Simulation summary

Task: estimate the rev-vdW-DF2 result for an adsorbed S atom on the Rh(100) surface (S coverage 1.7 atoms/nm², lowest-energy site).
Answer: largest displacement of a host atom 0.06 Å and strain energy of the host lattice 0.08 eV

Q: What does HSE06 give for a defect pair of a Ca-on-Al substitution and a N-on-O substitution in corundum (aluminum oxide) (charge +1, spin 1/2, about C1 symmetry, nucleus: N with 1 O at 1.42 Å, 2 Al at 1.88 to 1.90 Å and 1 Ca at 2.40 Å, part of the defect and with the most spin) (remark: this charge is never the stable one)?
A: The principal ¹⁴N hyperfine value (smallest in size) is -3.40 MHz, the principal ¹⁴N hyperfine value (middle in size) is -4.51 MHz, the principal ¹⁴N hyperfine value (largest in size) is 98.1 MHz and the core-polarization part of the isotropic ¹⁴N hyperfine coupling is -33.8 MHz.